Simulation summary

| Crystal | System | Method | Remark | Bare-substrate work function [eV] |
|---|---|---|---|---|
| pristine Cu(100) | ordered monolayer of the phosphonic acid C11H23O3P (R-PO(OH)2 → RPO3H* + ½ H2, R = undec-10-enyl), grafting density 4.51 molecules/nm², 2 per simulation cell | optB88-vdW on rev-vdW-DF2 geometries | not checked against measurements; noisy by about 0.05 eV | 4.85 |
| bare Al(111) | ordered monolayer of the sulfonic acid C4H10O3S (R-SO3H → RSO3* + ½ H2, R = butyl), 4.15 molecules per nm², 2 per cell | optB88-vdW on rev-vdW-DF2 geometries | not checked against measurements; noisy by about 0.05 eV | 4.21 |
| pristine Ir(111) | ordered monolayer of the amine C18H39N (R-NH2 → RNH2*, R = octadecyl), grafting density 4.49 molecules/nm², 2 per simulation cell | BEEF-vdW on rev-vdW-DF2 geometries | not checked against measurements | 5.72 |